First-principles data

- In-Ga-Zn oxide (amorphous, 1:1:4 metal atomic ratio), O atom (bonded to 1 In, 1 Ga and 1 Zn; 3.29 Å from the defect) at an O vacancy (charge +2; the missing O was bonded to 1 Ga and 3 Zn; nearest metals Ga at 1.8 Å, Zn at 2.0 Å, Zn at 2.3 Å, Zn at 2.5 Å and Ga at 2.9 Å): r2SCAN (remark: not checked against measurements; a learned potential made the glass; without the cell's charged background, about 0.2 eV higher per unit of positive charge; with the core hole its sign may differ) ΔEB(O 1s, initial state) with respect to the pristine-film O average 0.00 eV, initial-state O 1s core-level shift (CLS) from the same atom's binding energy in the pristine structure 0.07 eV
- α-cristobalite SiO2(101) with 4.9 single silanols per nm², band of the Ru-C stretch of CH bonded to two C and Ru (one mode per cell) at the reacting site before the step O-Ru(C5H5)* + H2O → O-Ru(OH)* + CpH (earlier: RuCp2 binds at O-H and loses Cp as CpH), 1.6 nm² cell: rev-vdW-DF2 average length of the stretching bonds 2.092 Å